Calculated properties

formula & space group & case & theory & remark & result \\
\hline
Ni$_{3}$Pt$_{2}$Co$_{2}$ & R$\bar{3}$m, #166 & -3.6% [1$\bar{1}$00] uniaxial strain & DFT (PBEsol) & - & net magnetic moment 0.85 μB per atom \\
Ru$_{3}$AgCo$_{3}$ & I4mm, #107 & - & PET-OMat-S (machine-learned potential) & - & elastic constant C44 104.7 GPa; Poisson's ratio (Hill average) 0.296; longitudinal speed of sound in a polycrystal 5.294 km/s; transverse speed of sound in a polycrystal 2.851 km/s; elastic Debye temperature 401.1 K \\
Al$_{3}$AuZr$_{2}$ & R$\bar{3}$m, #166 & - & HSE12 & - & density of states within about 0.2 eV of the Fermi level 0.365 states/eV per atom \\
GaTiIr$_{2}$ & Fm$\bar{3}$m, #225 & - & TM & - & formation energy -0.70 eV per atom \\
VCu3 & Fm-3m & - & r2SCAN meta-GGA & - & bulk modulus 180 GPa \\
LiNbO3-type SnZnO$_{3}$ & - & +2.4% [1$\bar{1}$00] uniaxial strain & r2SCAN meta-GGA & - & hole mass (harmonic mean over directions) 2.593 m_e; energy relative to the unstrained cell 4.590 meV/atom; uniaxial stress, positive in tension 5.560 GPa \\
2H-TaS$_{2}$ & P6$_{3}$/mmc, #194 & - & rev-vdW-DF2 & - & density of states within about 0.2 eV of the Fermi level 0.792 states/eV per atom; energy relative to the R-3m structure -18.45 meV/atom \\
ordered Si$_{0.5}$Ge$_{0.4}$Sn$_{0.1}$ & Imm2, #44 & - & DFT (PBEsol) & - & volume 22.3 Å³ per atom \\
HfTiP & P-62m & +1% uniaxial strain along [11-20], other dimensions held & DFT (PBEsol) & - & density of states within about 0.2 eV of the Fermi level 0.894 states/eV per atom; energy relative to the unstrained cell 1.268 meV/atom; uniaxial stress, positive in tension 2.915 GPa \\
Cd$_{6}$BeSe$_{5}$Te$_{2}$ & R3m, #160 & - & r2SCAN meta-GGA & - & hole mass (harmonic mean over directions) 0.317 m_e \\
Pb$_{7}$Fe$_{7}$F$_{34}$ & C2/m, #12 & - & DFT (PBEsol) & not the ground state & largest spin moment on one atom 3.951 μB \\
TiV4Pt3 & Cmmm & - & DFT (PBEsol) & - & formation energy -0.46 eV per atom \\
Rh4Ni3 & Cm & at 5 GPa & r2SCAN meta-GGA & - & calculated band gap 0.00 eV \\
Mg$_{2}$C & Fm$\bar{3}$m, #225 & +1% [111] uniaxial strain & GLLB-SC & - & calculated band gap 1.90 eV \\
Ga$_{3}$AgCa & I$\bar{4}$m2, #119 & - & PET-MAD-S 1.6 (machine-learned potential) & - & lowest optical phonon at the zone centre (negative if imaginary) 59.82 cm⁻¹ \\
NbRu5Al4 & P4/mmm & at 1.5 GPa & LAK & - & density of states within about 0.2 eV of the Fermi level 0.554 states/eV per atom \\